First-principles data

Calculations on the dissociation step *CHNC → *CH + *CN on the (111) facet of Rh with r²SCAN+rVV10//rev-vdW-DF2 (remark: not checked against measurements; the slab's lower magnetic state isn't used) yield an energy of reaction with all species adsorbed separately of -0.83 eV.
With ωB97M-V//ωB97X-D3(BJ), we obtain for the gas-phase reaction TeCl⁻ → Te⁻ + Cl (remark: not checked against measurements) a 0 K dissociation energy of 3.05 eV.
Calculations on a surface Mo atom (bonded to 10 Mo, and to N of the adsorbate; 0.1 Å above the adsorbate-free surface's top heavy atom; one of 2 alike) beside reacted Sn(NMe2)4 (split into C4H12N2Sn (on Mo) and 2 × C2H6N (on Mo)) on clean Mo(110) surface (adsorbed at a surface density of 0.89 × 10¹⁴ per cm²) with PBEsol ΔSCF on r²SCAN+rVV10 geometries (remark: its lab check passed, but had no case like this; other products may be lower) yield a Mo 3d5/2 core-level binding energy relative to EF (calibrated against one experimental peak) of 227.72 eV and a Mo 3d5/2 BE shift from the substrate signal of -0.17 eV.
With BEEF-vdW on rev-vdW-DF2 geometries, we obtain for an ordered monolayer of the sulfonic acid C4H10O3S (R-SO3H → RSO3* + ½ H2, R = butyl) on bare Ru(0001) surface (surface density 4.54 molecules per nm², 2 in each cell) (remark: this kind of calculation missed its lab check; such changes were mostly too negative) a WF shift vs. uncoated substrate of -2.83 eV.
With r²SCAN+rVV10, we obtain for a free-standing (001) film of 2 cation layers cut from polar orthorhombic (Pca21) Hf0.5Zr0.5O2 (polar axis c, Hf and Zr in alternate planes, with 2 H2O taken up on each face per 26 Å² cell) (remark: not checked against measurements; it may have no barrier to the lower form; sensitive to the arrangement of H; only metastable; the k-mesh can miss a band edge) an ionization energy (IE) of the surface toward which the polarization points of 5.46 eV, an ionization potential of the negatively polarized surface of 5.78 eV, an EA of the positively polarized surface of 0.93 eV, a P− surface electron affinity of 1.25 eV and a computed bandgap (counting any surface states) of 4.5 eV.
With r²SCAN+rVV10, we obtain for the reaction O-H* + SiH4 → O-SiH3* + H2 on amorphous HfO2 with 6.7 OH per nm² (1.19 nm² cell) (remark: not checked against measurements; one patch of a glass that a learned potential made) a ΔEr for forming the adsorbed products from the non-interacting reactants of -0.49 eV, a reaction energy including product desorption, relative to the separated reactants of -0.40 eV and a gaseous product desorption energy of 0.09 eV.
Calculations on interstitially incorporated Mo in amorphous HfAl2O5 (charge state +3, EF at midgap, averaged over the lowest-energy site of each cell) with PBEsol on r²SCAN geometries (remark: not checked against measurements; a learned potential made the glass; the glass settled further in some cells) yield a solution energy relative to bulk Mo of 2.67 eV and a solution energy relative to a free molybdenum atom of -4.45 eV.
With a collision-limit estimate on CCSD(T)//PBE0-D3(BJ), we obtain for the gas-phase reaction W(NtBu)2(OH)2 → W(NtBu)2(OH) + OH (remark: not checked against measurements) a log10 of the upper limit to the high-pressure-limit rate constant (s⁻¹) at 200 °C of -32.3, a log10 of the upper limit to the high-pressure-limit rate constant (s⁻¹) at 300 °C of -23.4 and a log10 of the upper limit to the high-pressure-limit rate constant (s⁻¹) at 400 °C of -17.1.
With r2SCAN, we obtain for the point defect As(Al) in α-Al2O3 (R-3c) (in the q = -2 charge state) an average net Bader charge of 3 oxygen atoms at a distance of 2.0 Å from the defect centre of -1.56 e, a Bader partial charge q on one aluminum atom lying 2.7 Å from the defect center of 2.47 e, an average net Bader charge of 6 oxygen atoms at a distance of 2.8 Å from the defect centre of -1.67 e, an average net Bader charge of 5 aluminum atoms at a distance of 3.0 Å from the defect centre of 2.51 e, a Bader partial charge q on one aluminum atom lying 3.3 Å from the defect center of 2.52 e and a Bader partial charge q on one aluminum atom lying 4.1 Å from the defect center of 2.50 e.
Calculations on F(O)–Li(Zn) in InGaZnO4 (P2/m) (cation-ordered phase, lowest-total-energy configuration at each defect charge) with HSE06 (remark: the supercell may bias an open shell's anisotropy; not checked against measurements) yield a dE_f/dε_∥ ((001) biaxial strain, tension positive, charge state +2, EF = E_VBM) of 65 meV/% and a dE_f/dε (uniaxial stress ∥ [100], tensile ε > 0, q = +2, EF = E_VBM) of -2 meV/%.
Calculations on an isolated neutral Mg–As atom pair (lowest unrestricted SCF solution located) with scalar-relativistic r²SCAN yield a difference between the numbers of majority- and minority-spin electrons at 0.2 Å of 3, a difference between the numbers of majority- and minority-spin electrons at 0.25 Å of 1, a difference between the numbers of majority- and minority-spin electrons at 0.3 Å of 1, a difference between the numbers of majority- and minority-spin electrons at 0.35 Å of 1, a difference between the numbers of majority- and minority-spin electrons at 0.4 Å of 1 and a difference between the numbers of majority- and minority-spin electrons at 0.45 Å of 1.
Calculations on Sb on Al's site in wurtzite AlN (P63mc) (charge -2, no free-carrier scattering, 1e20 defects/cm³) with HSE06 (partly with r²SCAN force constants) + T-matrix and Boltzmann transport (remark: the same calculation in r2SCAN missed its lab check on dopants that give free carriers; the defect's scattering is probably a little low; from a small supercell, whose images affect the defect strongly) yield an average phonon-defect relaxation rate 1/τ at 2 THz, force-constant change only of 2.7 ns⁻¹, an average phonon-defect relaxation rate 1/τ at 3 THz, force-constant change only of 40 ns⁻¹, an average phonon-defect relaxation rate 1/τ at 4 THz, force-constant change only of 180 ns⁻¹, an average phonon-defect relaxation rate 1/τ at 6 THz, force-constant change only of 190 ns⁻¹, an average phonon-defect relaxation rate 1/τ at 8 THz, force-constant change only of 200 ns⁻¹ and an average phonon-defect relaxation rate 1/τ at 12 THz, force-constant change only of 160 ns⁻¹.
With PBEsol (partly with r²SCAN force constants) + T-matrix and Boltzmann transport, we obtain for the point defect Se(C) in 4H-SiC (4H, hexagonal carbon site, +2 charge state, defect density 1e20 cm⁻³, electron-phonon scattering neglected, isotropic average) (remark: the same calculation in r2SCAN missed its lab check on dopants that give free carriers) a lattice thermal conductivity at 300 K with defect scattering from the mass difference only of 183 W m⁻¹ K⁻¹.
With PBEsol, we obtain for tetragonal (P42/nmc) Hf0.5Zr0.5O2 with Ca on 3.12% of the cation sites and compensating vacancies on 1.56% of the O sites (clamped to the polar phase's (111) plane at -1% biaxial strain, in its own lowest orientation, one quasi-random Zr16Hf15CaO63 cell) (remark: the same calculation in r2SCAN+rVV10 missed its lab check; the tetragonal cell is distorted, and is tetragonal only on average) a mean static k value at fixed strain of 32.5, a clamped out-of-plane static dielectric constant, with the fourfold axis tilted about 55° from the normal of 30.5, a minimum principal value of the static relative permittivity tensor at fixed strain of 23.2, an intermediate principal static dielectric constant (strain-clamped) of 32.5 and a largest principal static dielectric constant at fixed strain of 41.6.
Calculations on the reaction C5H7O2* + H2 → Hacac + H* at a full inhibitor layer of acetylacetone (enol) (bound by Hacac → C5H7O2* + ½ H2; 3.4 per nm²) on clean (100) surface of TiN (surface cell area 1.78 nm²) with optB88-vdW//r²SCAN+rVV10 (remark: r2SCAN+rVV10 missed its lab check on layers' densities and losses) yield an Ea from the adsorbed state of 1.38 eV, a ΔETS (vs. separated reactants) of 1.18 eV, a ΔEr for forming the adsorbed products from the non-interacting reactants of 1.17 eV, a reaction energy including product desorption, relative to the separated reactants of 2.25 eV and a gaseous product desorption energy of 1.08 eV.
Calculations on the reaction N-H* + RuCp2 → N-Ru(C5H5)* + CpH (RuCp2 = bis(cyclopentadienyl)ruthenium) on amorphous Si3N4 with surface densities of 4.3 NH2 and 4.3 NH per nm² (surface cell area 1.16 nm²) with r²SCAN+rVV10 (remark: one patch of a glass that a learned potential made; the slab has a lower form) yield a dTS(H–C) of the bond formed in the reaction of 1.27 angstrom, a dTS(Ru–N) of the bond formed in the reaction of 2.16 angstrom, a dTS(N–H) of the bond cleaved in the reaction of 1.48 angstrom, a smallest of the 5 scissile ruthenium–carbon bond distances at the transition state of 2.12 angstrom, a longest of the 5 scissile Ru–C bond lengths in the TS geometry of 3.13 angstrom and a TS imaginary frequency (lower bound) of 929 1/cm.
With ωB97M-V//ωB97X-D3(BJ), we obtain for the gas-phase dissociation AlMe(CF3)⁻ → Al(CF3)⁻ + CH3 (remark: not checked against measurements) a 0 K dissociation energy of 2.99 eV.
With ωB97M-V/SMD//B3LYP-D4, we obtain for the second transition state in the aqueous cleavage of the Si-C bond of Si(OH)F2-CH3 (a cluster model of a low-k organosilicate) by OH⁻ (3 further explicit waters, etchant at 1 mol/L, associative path; at this point: Si-C breaks and 2 H transfers) a Wiberg bond order between the central Si and the leaving C of 0.24, an intrinsic atomic orbital partial charge on the central silicon atom of 1.96 e and an IAO charge on the leaving C of -0.98 e.
With PBEsol, we obtain for rutile-type TiO2 with 1 Al and 1 V substituted on the Ti sublattice per 16-formula-unit cell (most stable configuration found, fully relaxed cell, monoclinic Cm, parent rutile axes with a ≤ b, monodomain, constant strain, T = 0 K) (remark: the same calculation in r2SCAN+rVV10 missed its lab check; the cell is polar, so this may be a frozen ferroelectric's response; undoped rutile TiO2 comes out much too soft) an average static permittivity ⟨εs⟩ of 219, an εs along a of 182, a static dielectric tensor component εbb of 182 and a zero-frequency relative permittivity for E ∥ c of 293.
With PBEsol, we obtain for the point defect Al(i) in GaN (in the q = +3 charge state) an on-site force constant of Al along the softest direction of 13.1 eV/Å², an intermediate principal on-site spring constant k_mid of aluminum of 20.7 eV/Å² and an on-site force constant of Al along the stiffest direction of 20.7 eV/Å².
Calculations on the gas-phase dissociative ionization e⁻ + Y(NH2)3 → Y(NH2)2⁺ + NH2 + 2 e⁻ with r²SCAN-D4//ωB97X-D3(BJ) (remark: not checked against measurements) yield a thermochemical threshold at 0 K of 9.39 eV.
Calculations on the gas-phase dissociation SbCl2(OEt)⁻ → SbCl2⁻ + OEt with ωB97M-V//ωB97X-D3(BJ) (remark: not checked against measurements; a ground state's spin is unsure; a structure keeps a stray imaginary mode) yield a 0 K dissociation energy of 2.65 eV.
With PBEsol ΔSCF on r²SCAN+rVV10 geometries, we obtain for a C atom (bonded to 2 H, O and C) of intact adsorbed EtOH on clean Al(111) surface (adsorbed at a surface density of 0.91 × 10¹⁴ per cm²) (remark: not checked against measurements; the hole is probably overscreened in this small cell) a core-level C 1s binding-energy shift (relative to C bonded to 2 H, O and C in gaseous EtOH, after adding the adsorbate-free surface's work function) of -1.01 eV.
With PBE0-D3(BJ)//ωB97X-D3(BJ), we obtain for gaseous IrCl2⁺ (quintet, cation of: iridium dichloride) a ΔE_elec(triplet − quintet) of 0.33 eV.
Calculations on c-Ge (Fd-3m) at a substitutional Tl doping level of 3.4×10²⁰ cm⁻³ (atomic fraction 0.781%) (periodic neutral impurities, r2SCAN lattice of the undoped host, spin-orbit coupling neglected, conduction band minimum taken at the L point) with r2SCAN (remark: not checked against measurements) yield a root-mean-square matrix element for hole scattering by dopants, multiplied by the cell volume, at wavevector transfer 0.48 Å⁻¹ and 0.28 eV from the band edge of 100 eV Å³.
With transition-state theory on optB88-vdW//r²SCAN+rVV10, we obtain for the reaction [C5H4N]* + Ru(tmm)(CO)3 → [C5H4N]Ru(tmm)(CO)2* + CO (Ru(tmm)(CO)3 = tricarbonyl(trimethylenemethane)ruthenium) at a full inhibitor layer of pyridine (bound by pyridine → C5H4N* + ½ H2; 4.7 per nm²), less one molecule per cell, on bare Cu(111) (1.48 nm² cell, gas at 10 Pa) (remark: not checked against measurements; from a constrained structure, not a true saddle; the final products' energy is unknown; with estimated vibrations) a log10 of net reaction events per site per second at 150 °C, disregarding competing reactions of -29.6, a log10 of net reaction events per site per second at 250 °C, disregarding competing reactions of -24.1 and a log10 of net reaction events per site per second at 350 °C, disregarding competing reactions of -20.3.
Calculations on one H2O molecule in densified SiO2 glass (at rest in the lowest-energy site of one cell, centered 1.6 Å from the nearest atom of the pristine glass, shortest contact H–O 1.64 Å) with r²SCAN+rVV10 (remark: the glass is a bond-switching model) yield a 7th highest harmonic normal-mode frequency of the gas species with the glass network fixed of 570 1/cm, a 8th highest harmonic normal-mode frequency of the gas species with the glass network fixed of 330 1/cm and a 9th highest harmonic normal-mode frequency of the gas species with the glass network fixed of 190 1/cm.
Calculations on nitrogen atom replacing tellurium in a free-standing GaTe monolayer with HSE06 (remark: not checked against measurements) yield an E^f[D^0] with N2 gas and solid Te as reservoirs of 2.41 eV.
Calculations on the initial uptake of tricarbonyl(1,3-cyclohexadiene)ruthenium with no inhibitor on clean Ru(0001) compared with amorphous Ta2O5 with an OH density of 4.7 nm⁻² (P_prec = 10 Pa) with transition-state theory on optB88-vdW//r²SCAN+rVV10 (no better than guessing on published processes) (remark: r2SCAN+rVV10 missed its lab check on sticking probabilities; first steps on ideal surfaces, not a film's selectivity; one patch of a glass that a learned potential made; the slab has a lower form; this approach missed its lab check on selectivity; uptake on Ru(0001) may be too high; uptake on Ta2O5 may be too low) yield a log10(R_Ru(0001)/R_Ta2O5) for uptake at 150 °C of 9.7, a log10(R_Ru(0001)/R_Ta2O5) for uptake at 250 °C of 9.0 and a log10(R_Ru(0001)/R_Ta2O5) for uptake at 350 °C of 8.4.
With rev-vdW-DF2, we obtain for ScBr adsorbed on the Al/Sc termination of Al3Sc(111) (remark: this method missed its lab check) a reaction energy of formation from solid scandium, gaseous HBr and gaseous H2 of -2.36 eV.
Calculations on LuPd3 (Pm-3m) with RPBE + Boltzmann transport with electron-phonon scattering (remark: the same calculation in r2SCAN missed its lab check) yield an electron-phonon resistivity ρe-ph at T = 295 K of 10.3 μΩ cm and an electron mean free path at 295 K, ρλ/ρph of 13.2 nm.
Calculations on the gas-phase ligand exchange WF6 + BCl3 → WClF5 + BCl2F with ωB97X-D3(BJ) yield a length of the reacting W–F bond in the first reactant of 1.84 angstrom, a Mayer bond index for the W-F bond that reacts in the first reactant of 1.09, a q(W) (Hirshfeld, reactant 1) of 0.99 e, a length of the boron–chlorine bond that reacts in the second reactant of 1.74 angstrom, a Mayer's bond order for the reacting boron-chlorine bond in the second-listed reactant of 1.33 and a charge on the boron centre in the second reactant by Hirshfeld partitioning of 0.16 e.